DFT results

optPBE-vdW predicts that an O atom occupying a N lattice site (O_N) (site 2 of 2) in Ga7N2P3As2 (space group P1) (sublattice concentration 1/4) has a calculated E_gap (HOMO-LUMO) of 0.000 eV.
MS-B86bl gives a neutral Ta antisite on the vanadium site (Ta_V) in Ta3VN4 (space group P-6m2) (32 atoms per supercell) a calculated E_gap (HOMO-LUMO) of 0.000 eV.
GGA-PBEsol gives a Sn atom occupying an In lattice site (Sn_In) (site 1 of 6) in In3N2As (space group P3m1) (sublattice concentration 1/18) a calculated E_gap (HOMO-LUMO) of 0.000 eV.
DD-r²SCANH predicts that a Pt atom occupying an Ag lattice site (Pt_Ag) in AgIF6 (space group Fm-3m) (sublattice concentration 1/4) has a calculated E_gap (HOMO-LUMO) of 0.000 eV.
GW (G0W0@r²SCAN) predicts that a N atom occupying an O lattice site (N_O) (3-fold site) in CaH2PbO2Br2 (space group Cm) (sublattice concentration 1/8) has a calculated E_gap (HOMO-LUMO) of 2.098 eV.
HSE gives a Cr atom occupying a Mo lattice site (Cr_Mo) in Mo3Pt2N (space group P4132) (sublattice concentration 1/12) a calculated E_gap (HOMO-LUMO) of 0.000 eV.
HSE gives a Ta atom occupying a Mg lattice site (Ta_Mg) in magnesium tetraboride (MgB4) (space group Pnma) (sublattice concentration 1/8) (remark: doubtful: the moment doesn't fit the electron count, so bands are partly filled on this k-mesh) a calculated E_gap (HOMO-LUMO) of 0.000 eV, a total magnetic moment per cell of 0.750 Bohr magnetons and a highest spin moment of any atom of 0.347 Bohr magnetons.
HSE predicts that LaSbP2 (space group Cm) has a calculated E_gap (HOMO-LUMO) of 0.000 eV.
GGA-PBEsol gives Si substituting for As in RbNaPtAs2 (space group Cmcm) (1 in 16) a calculated E_gap (HOMO-LUMO) of 0.000 eV.
GGA-PBEsol predicts that a Na atom occupying a K lattice site (Na_K) in K3Ir2O6 (space group R-3) (sublattice concentration 1/12) has a calculated E_gap (HOMO-LUMO) of 0.020 eV.
BEEF-vdW predicts that a neutral In monovacancy (V_In) in In2AsBi (space group P-4m2) (32 atoms per supercell) has a calculated E_gap (HOMO-LUMO) of 0.000 eV.
DD-r²SCANH predicts that a neutral Ge vacancy in GeSiN2O (space group Pmm2) (40-atom cell) has a calculated E_gap (HOMO-LUMO) of 3.837 eV, a total magnetic moment per cell of 4 Bohr magnetons and a highest spin moment of any atom of 0.811 Bohr magnetons.
DFT-LDA gives Sr2As (space group I4/mmm) a calculated E_gap (HOMO-LUMO) of 0.000 eV.
HSE predicts that a neutral In-on-Ga antisite (site 2 of 3) in In3Ga3As4Sb2 (space group Pm) (24-atom cell) has a calculated E_gap (HOMO-LUMO) of 0.169 eV.
r²SCAN gives a Pb atom occupying an In lattice site (Pb_In) (site 1 of 2) in In3AlAs4 (space group Amm2) (sublattice concentration 1/12) a calculated E_gap (HOMO-LUMO) of 0.000 eV.
GGA-PBEsol predicts that a Ru atom occupying a Zn lattice site (Ru_Zn) in zinc aluminate spinel (sublattice concentration 1/4) has a calculated E_gap (HOMO-LUMO) of 0.000 eV.
GGA-PBEsol gives a Li atom occupying a Mg lattice site (Li_Mg) in RbNaMg2Bi2 (space group P4mm) (sublattice concentration 1/8) a calculated E_gap (HOMO-LUMO) of 0.000 eV.
HSE predicts that In7GaAsSb7 (space group Cm) has a calculated E_gap (HOMO-LUMO) of 0.046 eV.
GGA-PBEsol predicts that a Ru atom occupying an Al lattice site (Ru_Al) (15-fold site) in Fe3Al2Si3 (space group P-1) (sublattice concentration 1/8) has a calculated E_gap (HOMO-LUMO) of 0.000 eV.
r²SCAN+rVV10 gives a neutral O monovacancy (v_O) (2-fold site) in K2BaMnV2O8 (space group P-3m1) (28 atoms per supercell) a calculated E_gap (HOMO-LUMO) of 0.821 eV.
SOGGA gives I substituting for Se (site 1 of 4) in LaSe2 (space group Pma2) (1 in 16) a calculated E_gap (HOMO-LUMO) of 0.000 eV.
GGA-PBEsol gives a neutral Ge monovacancy (V_Ge) in Na2FeGeS4 (space group I-4) (32 atoms per supercell) (remark: doubtful: the moment doesn't fit the electron count, so bands are partly filled on this k-mesh) a calculated E_gap (HOMO-LUMO) of 0.000 eV and a calculated largest gap near E_F of 0.256 eV.
DD-r²SCANH gives a neutral Te monovacancy (V_Te) (5-fold site) in β-tellurium monoiodide (24 atoms per supercell) (remark: doubtful: the k-points may have missed a band edge, or a crossing of bands) a calculated E_gap (HOMO-LUMO) of 0.228 eV.
DFT-LDA gives aluminum substituting for bismuth (site 1 of 2) in rhombohedral BaBiO3 (1 in 8) a calculated E_gap (HOMO-LUMO) of 0.000 eV.
r²SCAN+D3(BJ) gives V substituting for Zr in ZrPdSi (space group Pnma) (1 in 8) a calculated E_gap (HOMO-LUMO) of 0.000 eV.
vdW-DF-cx predicts that a Ga atom occupying a Zn lattice site (Ga_Zn) in Cd4ZnO5 (space group R3m) (sublattice concentration 1/4) has a calculated E_gap (HOMO-LUMO) of 0.000 eV.
GGA-PBEsol gives a Sb atom occupying a Sn lattice site (Sb_Sn) in stannite-type CZTSe (sublattice concentration 1/4) a calculated E_gap (HOMO-LUMO) of 0.000 eV.
HSE gives a Mn atom occupying a Pt lattice site (Mn_Pt) in HfPtSi (space group Pnma) (sublattice concentration 1/8) (remark: doubtful: the cell isn't fully relaxed) a calculated E_gap (HOMO-LUMO) of 0.000 eV, a total magnetic moment per cell of 3.5 Bohr magnetons and a highest spin moment of any atom of 3.712 Bohr magnetons.
HISS gives a two-dimensional structure of niobium ditelluride (NbTe2) a calculated E_gap (HOMO-LUMO) of 0.000 eV.
rVV10 predicts that a Ge atom occupying a Sn lattice site (Ge_Sn) (site 2 of 2) in MgCd3Sn2O6 (space group Pm) (sublattice concentration 1/8) (remark: doubtful: it relaxed to a cell whose proportions differ from the given one's by over 8%) has a calculated E_gap (HOMO-LUMO) of 0.144 eV.
r²SCAN gives Mg substituting for Pb in Sc3BPb (space group R-3m) (1 in 7) a calculated E_gap (HOMO-LUMO) of 0.000 eV.
HSE predicts that In2GaAsSb2 (space group I-4m2) has a calculated E_gap (HOMO-LUMO) of 0.184 eV.